| Formula | System | Functional | Remark | Result |
|---|---|---|---|---|
| bare Al(111) | ordered monolayer of the thiol C11H25NS (R-SH → RS* + ½ H2, R = 11-aminoundecyl), 4.15 molecules per nm², 2 per cell | BEEF-vdW on rev-vdW-DF2 geometries | this kind of calculation missed its lab check; such changes were mostly too negative; a thicker slab binds a little more weakly | work function shift ΔΦ on coating -1.35 eV |
| bare tetragonal SrTiO3(001), SrO-ended | ordered monolayer of the sulfonic acid C8H18O3S (R-SO3H → RSO3* + H*, R = octyl, H* on a surface anion), grafting density 2.2 molecules/nm², 2 per simulation cell | r²SCAN+rVV10 on rev-vdW-DF2 geometries | this kind of calculation missed its lab check; such changes were mostly too negative | ΔΦ (vacuum level shift, no band bending) 1.37 eV |
| hydroxylated alpha-phase Al₂O₃ (11̄02) carrying terminal OH at 4.1 nm⁻² and bridging OH at 4.1 nm⁻² | ordered monolayer of the silanetriol C4H12O3Si (O-H* + R-Si(OH)3 → O-Si(OH)2R* + H2O, R = butyl), grafting density 4.11 molecules/nm², 1 per simulation cell | r²SCAN+rVV10 on rev-vdW-DF2 geometries | this kind of calculation missed its lab check; such changes were mostly too negative; the silanes aren't cross-linked | ΔΦ (vacuum level shift, no band bending) 0.00 eV |
| bare anatase TiO2(101) | ordered monolayer of the phosphonic acid C6H6F9O3P (R-PO(OH)2 → RPO3H* + H*, R = 1H,1H,2H,2H-perfluorohexyl, H* on a surface anion), 2.58 molecules per nm², 1 per cell | r²SCAN+rVV10 on rev-vdW-DF2 geometries | this kind of calculation missed its lab check; such changes were mostly too negative | ΔΦ (vacuum level shift, no band bending) 0.01 eV |
| clean ruthenium (0001) surface | ordered monolayer of the carboxylic acid C7H5F9O2 (R-COOH → RCOO* + ½ H2, R = 1H,1H,2H,2H-perfluorohexyl), grafting density 3.17 molecules/nm², 2 per simulation cell | BEEF-vdW on rev-vdW-DF2 geometries | this kind of calculation missed its lab check; such changes were mostly too negative | work function shift ΔΦ on coating 0.72 eV |
| bare Ti(0001) | ordered monolayer of the phosphonic acid C10H6F17O3P (R-PO(OH)2 → RPO3H* + ½ H2, R = 1H,1H,2H,2H-perfluorodecyl), 2.25 molecules per nm², 1 per cell | r²SCAN+rVV10 on rev-vdW-DF2 geometries | this kind of calculation missed its lab check; r2SCAN+rVV10's magnetism here may be an artefact; such changes were mostly too negative; without spin, though the layer may be magnetic | work function shift ΔΦ on coating -1.01 eV |
| pristine Ta-terminated θ-TaN (0001) surface | ordered monolayer of the phosphonic acid C10H6F17O3P (R-PO(OH)2 → RPO3H* + ½ H2, R = 1H,1H,2H,2H-perfluorodecyl), grafting density 3.36 molecules/nm², 1 per simulation cell | optB88-vdW on rev-vdW-DF2 geometries | this kind of calculation missed its lab check; such changes were mostly too negative; noisy by about 0.05 eV; a packing that reacted further is lower, so the layer may not last | work function shift ΔΦ on coating -2.48 eV |
| clean tantalum (110) surface | ordered monolayer of the amine C6H7N (R-NH2 → RNH2*, R = phenyl), grafting density 3.72 molecules/nm², 2 per simulation cell | rev-vdW-DF2 | this kind of calculation missed its lab check; such changes were mostly too negative; a ring has leant over, and binds through its carbons | work function shift ΔΦ on coating -2.08 eV |
| bare Au(111) | ordered monolayer of the alcohol C12H26O (R-OH → RO* + ½ H2, R = dodecyl), 5.49 molecules per nm², 2 per cell | BEEF-vdW on rev-vdW-DF2 geometries | this kind of calculation missed its lab check; such changes were mostly too negative; without the herringbone reconstruction | work function shift ΔΦ on coating -0.50 eV |
| bare RuAl(110) | ordered monolayer of the alcohol C12H26O (R-OH → RO* + ½ H2, R = dodecyl), 3.19 molecules per nm², 2 per cell | optB88-vdW on rev-vdW-DF2 geometries | this kind of calculation missed its lab check; r2SCAN+rVV10's magnetism here may be an artefact; such changes were mostly too negative; noisy by about 0.05 eV | work function shift ΔΦ on coating -1.64 eV |
| clean iridium (111) surface | ordered monolayer of the phosphonic acid C2H7O3P (R-PO(OH)2 → RPO3H* + ½ H2, R = ethyl), grafting density 4.49 molecules/nm², 2 per simulation cell | r²SCAN+rVV10 on rev-vdW-DF2 geometries | this kind of calculation missed its lab check; such changes were mostly too negative | work function shift ΔΦ on coating -2.40 eV |
| bare wurtzite ZnO(10-10) | ordered monolayer of the carboxylic acid C9H18O2 (R-COOH → RCOO* + H*, R = octyl, H* on a surface anion), 2.98 molecules per nm², 1 per cell | BEEF-vdW on rev-vdW-DF2 geometries | this kind of calculation missed its lab check; such changes were mostly too negative | ΔΦ (vacuum level shift, no band bending) -0.69 eV |
| clean (101̄0) facet of AlN | ordered monolayer of the phosphonic acid C11H23O3P (R-PO(OH)2 → RPO3H* + H*, R = undec-10-enyl, H* on a surface anion), grafting density 2.59 molecules/nm², 2 per simulation cell | optB88-vdW on rev-vdW-DF2 geometries | this kind of calculation missed its lab check; such changes were mostly too negative; protons moved, so the layer isn't quite the equation's product | ΔΦ (vacuum level shift, no band bending) 0.96 eV |
| clean (110) facet of NiAl | ordered monolayer of the phosphonic acid C11H26NO3P (R-PO(OH)2 → RPO3H* + ½ H2, R = 11-aminoundecyl), grafting density 4.33 molecules/nm², 1 per simulation cell | r²SCAN+rVV10 on rev-vdW-DF2 geometries | this kind of calculation missed its lab check; such changes were mostly too negative | work function shift ΔΦ on coating -3.01 eV |
| clean nickel (111) surface | ordered monolayer of the carboxylic acid C11H5F17O2 (R-COOH → RCOO* + ½ H2, R = 1H,1H,2H,2H-perfluorodecyl), grafting density 3.21 molecules/nm², 1 per simulation cell | r²SCAN+rVV10 on rev-vdW-DF2 geometries | this kind of calculation missed its lab check; such changes were mostly too negative | work function shift ΔΦ on coating 0.63 eV |
| clean platinum (111) surface | ordered monolayer of the phosphonic acid C8H19O3P (R-PO(OH)2 → RPO3* + H2, R = octyl), grafting density 3.75 molecules/nm², 1 per simulation cell | optB88-vdW on rev-vdW-DF2 geometries | this kind of calculation missed its lab check; such changes were mostly too negative; noisy by about 0.05 eV | work function shift ΔΦ on coating -1.39 eV |
| clean silver (111) surface | ordered monolayer of the carboxylic acid C7H6O2 (R-COOH → RCOO* + ½ H2, R = phenyl), grafting density 4.63 molecules/nm², 2 per simulation cell | optB88-vdW on rev-vdW-DF2 geometries | this kind of calculation missed its lab check; such changes were mostly too negative; noisy by about 0.05 eV | work function shift ΔΦ on coating -0.75 eV |
| clean rhodium (111) surface | ordered monolayer of the alkyne C12H5F17 (R-C≡CH → RCC* + ½ H2, R = 1H,1H,2H,2H-perfluorodecyl), grafting density 3.22 molecules/nm², 2 per simulation cell | rev-vdW-DF2 | this kind of calculation missed its lab check; such changes were mostly too negative | work function shift ΔΦ on coating 0.06 eV |